When Cl substituting for F (site 3 of 3) in BaSn2F5I [Pmma] (1 in 20) is calculated with GAM (remark: doubtful: it includes the strain energy of another functional's geometry), the substitution energy is 2.49 eV. When the (101) facet of Ni4AgAl5 [P4/mmm, No. 123] (film thickness 11.3 Å) is calculated with HSE06 (remark: doubtful: it includes the strain energy of another functional's geometry), the surface energy is 2.03 J/m².